- 2H-MoSe₂ (P63/mmc) with a substitutional Br_Se density of 6.7×10²⁰ cm⁻³ (2.08% of the Se sublattice), bulk layered material, ordered neutral dopants, lattice constants fixed at pristine r2SCAN+rVV10 values, SOC neglected: r²SCAN on r²SCAN+rVV10 geometries (remark: not checked against measurements; one dopant per cell can't show mixed charge states) free electrons per dopant 1
- rhombohedral YOF (space group R-3m), interstitial Ni, with the pure elements as reservoirs: rev-vdW-DF2 with HSE06 band edges (remark: a lower state may be missing; not checked against measurements) defect formation energy at mid-gap 3.86 eV, favoured charge state with the Fermi energy at the middle of the band gap 1 e
- reaction Al(N(CH3)2)2(hfac)* → Al(N(CH3)2)(hfac)* + N(CH3)2* on Al/Cu-terminated η2-CuAl(001) (axes b < c < a), hfac: hexafluoroacetylacetonate: harmonic transition-state theory on optB88-vdW//rev-vdW-DF2 (remark: the same calculation in rev-vdW-DF2 missed its lab check on barriers) log10 of the forward rate constant in s⁻¹ at 200 °C 6.2, log10 of the forward rate constant in s⁻¹ at 300 °C 7.3, log10 of the forward rate constant in s⁻¹ at 400 °C 8.1, base-10 logarithm of the per-site reverse rate constant in s⁻¹ at 300 °C and unit coverages 6.4, log10 of the probability of reaction per surface impingement from the gas at 300 °C 0.0
- single In adatom at a square-microfacet (A-type) step on the Ag(111) surface: transition-state theory on PBEsol with r²SCAN+rVV10's prefactor (remark: the same calculation in r2SCAN+rVV10 missed its lab check on barriers) k_hop,down per path (T = 25 °C) 1.1e+07 s⁻¹, k_hop,down per path (T = 100 °C) 1.1e+08 s⁻¹, k_hop,down per path (T = 250 °C) 1.4e+09 s⁻¹, k_hop,down per path (T = 400 °C) 6.1e+09 s⁻¹